vdW-DF2 gives Ga1 Ge3 H12 N1 in R3m (remark: doubtful) a directionally averaged hole effective mass (harmonic mean) of 2.351 m_e.

r2SCAN+D3(BJ) predicts that Hf2 Nb1 Se2 Te4 in P3m1 (under uniaxial strain of +1% in the [11-20] direction) has a ⟨ε_⊥⟩ of -0.211 %.

MS-B86bl predicts that C3 Hf1 Ta1 W1 in Imm2 has a mean atomic volume of 11.2 A^3/atom.

WC gives Zr4NiGe in I422 (remark: doubtful: it includes the strain energy of another functional's geometry) a formation energy from the elements of -0.53 eV atom⁻¹.

r2SCAN meta-GGA predicts that CdZn3O4 in R3m (-0.8% biaxial strain in the (11-20) plane) has a min. optical phonon freq. at Γ (imag. as negative) of 38.14 cm^-1.

PBEsol0 gives As4 Cd2 Ge1 Sn1 in I-4 an energy of mixing ΔE_mix (reference states: CdSnAs2 and CdGeAs2, both in space group I-42d) of 3.278 meV/atom.

HSE06 hybrid DFT gives HfW in P21/m a mean atomic volume of 18.6 A^3/atom.

DFT (PBEsol) predicts that AuNiO2 in P63/mmc has an electronic density of states near the Fermi level (within about 0.2 eV) of 0.523 states/eV per atom, a spin polarisation near the Fermi level of 60.38 % and a largest local spin magnetic moment μ_spin of 0.696 Bohr magnetons.

PBEsol+D3 predicts that CsRb2BiF6 in R3 has a formation energy from the elements of -2.91 eV atom⁻¹.

DFT (PBEsol) predicts that C1 Fe2 Ga1 in C2/m (remark: not the ground state; doubtful: it relaxed to a cell whose proportions differ from the given one's by over 8%) has a min. optical phonon freq. at Γ (imag. as negative) of 107.5 cm^-1.

DFT-LDA gives Mo1 Ni3 Zn2 in P4/mmm (remark: doubtful: it includes the strain energy of another functional's geometry) a formation energy from the elements of -0.20 eV atom⁻¹.

r2SCAN meta-GGA predicts that Ni6 Sn1 Ta1 in P4/mmm (+1% (110) biaxial strain) has an electronic density of states near the Fermi level (within about 0.2 eV) of 0.568 states/eV per atom, a strain energy of 2.986 meV/atom and a ⟨σ_∥⟩ (tension positive) of 3.761 GPa.

r2SCAN+D3(BJ)-ATM predicts that Ca1 Cl6 Cs1 Sb1 in P312 has a formation energy from the elements of -1.93 eV atom⁻¹.

rev-vdW-DF2 predicts that N2 Zr3 in R-3m (under uniaxial strain of -1.2% in the [1-100] direction) has an electronic density of states near the Fermi level (within about 0.2 eV) of 0.497 states/eV per atom.

revTPSS predicts that Hf1 Nb1 P1 in P-62m has a formation energy from the elements of -1.00 eV atom⁻¹.

rev-vdW-DF2 gives Ag5 Ba2 Bi1 Se6 in C2/m a directionally averaged hole effective mass (harmonic mean) of 0.768 m_e.